Calculated properties

A neutral H interstitial in NbMo2TaS8 (P-6m2) (36-atom cell, from the pure elements) was studied in DFT-r2SCAN (remark: doubtful: it includes the strain energy of another functional's geometry), where its defect formation energy equals -0.5 eV.
Within DFT-PBE, a neutral molybdenum vacancy defect (Vac_Mo) in hexagonal molybdenum disilicide (27-atom cell, Si-rich growth conditions) is found to have a defect formation energy of 1.6 eV.
Within DFT-PBE, a neutral lanthanum vacancy defect (Vac_La) in LTO lanthanum cuprate (28-atom cell, chemical potentials of the pure elements) is found to have a defect formation energy of 8.5 eV.
A neutral Hf vacancy (next to 1 C and 5 N) in Hf4CN3 (Cmmm) (32-atom cell, from the pure elements) was studied in rev-vdW-DF2 (remark: doubtful: it includes the strain energy of another functional's geometry), where its defect formation energy equals 3.3 eV.
A neutral hydrogen interstitial defect (H_i) in rutile germanium dioxide (P4_2/mnm) (24-atom cell, Ge-rich growth conditions) was studied in DFT-PBEsol, where its defect formation energy equals 1.6 eV.
Within DFT-r2SCAN, a neutral germanium vacancy defect (Vac_Ge) (site 10 of 13) in Ge13Si (R3m) (42-atom cell, Ge-rich growth conditions) (remark: doubtful) is found to have a defect formation energy of 2.8 eV.
Within SevenNet-l3i5 (machine-learned potential), a neutral gallium vacancy defect (Vac_Ga) in zincblende gallium antimonide (32-atom cell, Ga-rich growth conditions) is found to have a defect formation energy of 1.1 eV.
Within DFT-PBE, neutral antisite lead on the gallium sublattice (Pb_Ga) in GaPb3 (P6_3/mmc) (24-atom cell, Ga-rich growth conditions) is found to have a defect formation energy of -0.2 eV.
A neutral Li interstitial in Gd2O3 (Ia-3) (40-atom cell, Gd-rich) was studied in DFT-PBE, where its defect formation energy equals 0.8 eV.
A neutral nitrogen vacancy defect (Vac_N) (next to 3 Ti and 3 Zr) in CrTiZrN3 (P3m1) (24-atom cell, chemical potentials of the pure elements) was studied in DFT-PBE, where its defect formation energy equals 2.8 eV.
A neutral In-on-Al antisite (site 2 of 2) in InAl3P4 (I-42m) (32-atom cell, from the pure elements) was studied in DFT-PBEsol, where its defect formation energy equals 0.9 eV.
Within vdW-DF2, a neutral hafnium vacancy defect (Vac_Hf) (site 2 of 2) in Hf3Zr2S10 (P-3m1) (45-atom cell, chemical potentials of the pure elements) (remark: doubtful: it includes the strain energy of another functional's geometry) is found to have a defect formation energy of 7.3 eV.